intermetallic HfTa2 in P-62m by DFT-r2SCAN => formation energy 0.29 eV/atom
strontium calcium nickel carbide (SrCaNi2C2) in Fmmm by DFT-HSE06 => average volume per atom 16.8 Å^3/atom
intermetallic FeCo4Ga3 in P4/mmm by rev-vdW-DF2 => net magnetization 0.65 μB per atom
barium strontium chloride (Ba2SrCl6) in P-62m by AM05 => calculated band gap E_g 4.38 eV